Computed values

Q: What does Boltzmann equation in r²SCAN, with W's mass set to 14 give for Be3WN4 (Pmn2_1, orthorhombic) (temperature: 300, mass of: W, mass: 14.0)?
A: The share of the lattice thermal conductivity that is tunnelling between modes at 300 K by the Boltzmann equation in r2SCAN, with one element's mass changed is 1.00 %, the share of the heat-carrying phonons' scattering that is by four-phonon collisions at 300 K by the Boltzmann equation in r2SCAN, with one element's mass changed is 9.0 %, the free path beyond which half of the heat is carried at 300 K by the Boltzmann equation in r2SCAN, with one element's mass changed is 55.4 nm, the lattice thermal conductivity along a at 300 K by the Boltzmann equation in r2SCAN, with one element's mass changed is 66.71 W/(m K), the lattice thermal conductivity along b at 300 K by the Boltzmann equation in r2SCAN, with one element's mass changed is 61.86 W/(m K) and the lattice thermal conductivity along c at 300 K by the Boltzmann equation in r2SCAN, with one element's mass changed is 73.42 W/(m K).